DFT results

crystal & symmetry & system & functional & remark & result \\
\hline
rhombohedral ScSb$_{3}$Se$_{6}$ & #166 & (0001) biaxial strain, ε = -1% & rev-vdW-DF2 & - & total energy per atom referenced to zero strain 1.643 meV per atom; average of the two in-plane principal stresses (tension taken as positive) -0.968 GPa \\
cubic NbPtCu$_{4}$ & #216 & - & PET-MAD-S 1.6 (machine-learned potential) & - & lowest ω$_{opt}$(Γ) (< 0 if imaginary) 91.26 cm⁻¹ \\
GeI3 & R-3 & - & HSE06+D3 & - & theoretical minimum vertical band gap 3.006 eV \\
monoclinic Ca$_{8}$Ni$_{3}$Pt & #6 & [001] axis strained uniaxially by -2.4% & PBEsol & - & average volume per atom 27.7 A^3/atom \\
CH3N3O2Se & P-1 & at 2 GPa & HSE06+D3(BJ) & - & theoretical bandgap 4.91 eV \\
tetragonal Mg$_{4}$PdCu$_{3}$ & #123 & - & r2SCAN-L & - & average volume per atom 15.4 A^3/atom \\
monoclinic Sr$_{2}$ZnGeN & #11 & - & HSE06 & - & theoretical bandgap 0.00 eV \\
BaWSe3 & Pm-3m & - & PBEsol & - & lowest ω$_{opt}$(Γ) (< 0 if imaginary) -33.07 cm⁻¹ \\
rhombohedral AuAgCu$_{2}$In & #160 & - & OFR2 & - & average volume per atom 16.1 A^3/atom \\
rhombohedral Pb$_{5}$SSe$_{2}$Te$_{2}$ & #166 & R-3m chemical order, 43% hetero-pairs & r2SCAN & - & E$_{form}$ -0.60 eV atom⁻¹ \\
FeAu2In & Pmmm & +1.5% uniaxial strain along [100] & HSE03 & doubtful: it relaxed to a cell whose proportions differ from the given one's by over 8% & total magnetic moment per atom 0.00 μB per atom \\
tetragonal Rb$_{2}$GeBr$_{2}$I$_{2}$ & #139 & (001) biaxial strain, ε = -2% & HSE06 & - & perpendicular strain ε$_{⊥}$ along the (001) normal 0.948 % \\
monoclinic C$_{6}$H$_{8}$N$_{2}$ & #14 & - & r2SCAN+D3(BJ) & - & electron band mass 1.83 m_e \\
monoclinic ZrNbPd$_{2}$Si$_{4}$ & #6 & - & PET-OMAD-S (machine-learned potential) & - & bulk modulus B$_{0}$ 152 GPa \\
TiCr2AlC2 & P63/mmc & +3.38% shear strain between [11-20] and [0001] & AM05 & - & electronic DOS in a window of about ±0.4 eV centered on the Fermi energy 0.688 states/eV per atom; spin polarization near the Fermi level 13.22 %; max. atomic spin moment m$_{s}$ 0.707 μ_B \\
orthorhombic Co$_{2}$ClI$_{5}$ & #38 & at the lattice parameters of V$_{2}$ClI$_{5}$ & PBEsol+DMFT & - & largest lasting magnetic moment of any d shell in the paramagnetic regime 0.000 μ_B; maximum instantaneous local moment of a d shell 1.285 μ_B \\
CdHgZnS3 & P3m1 & - & r2SCAN & - & lowest ω$_{opt}$(Γ) (< 0 if imaginary) 25.77 cm⁻¹ \\
triclinic C$_{12}$H$_{4}$F$_{4}$Cl$_{2}$O$_{2}$ & #2 & - & DD-RSH-CAM & - & theoretical minimum vertical band gap 4.683 eV \\
alpha-Li$_{6}$UO$_{6}$ & - & - & r2SCAN & - & theoretical minimum vertical band gap 2.394 eV \\
tetragonal HgMnSeTe & #115 & - & r2SCAN & not the ground state & total magnetic moment per atom 1.25 μB per atom \\
β-Mg$_{2}$P$_{2}$O$_{7}$ & - & - & r2SCAN & - & E$_{form}$ -2.83 eV atom⁻¹ \\
hexagonal Fe$_{4}$AuGeC$_{2}$ & #187 & - & PBEsol & - & E$_{form}$ 0.01 eV atom⁻¹ \\
monoclinic Sc$_{2}$ZnSnN$_{4}$ & #6 & - & PBEsol & - & cell parameter a 5.304 Å; cell parameter along the b axis 3.463 Å; c 6.010 Å; theoretical density 4.964 g/cc; ⟨d$_{NN}$⟩ 2.051 Å; lattice parameter β (conventional cell) 90.06 deg \\
tetragonal CoNi$_{2}$Ga & #123 & (001) biaxial strain, ε = -1% & SevenNet-l3i5 (machine-learned potential) & - & average volume per atom 11.4 A^3/atom \\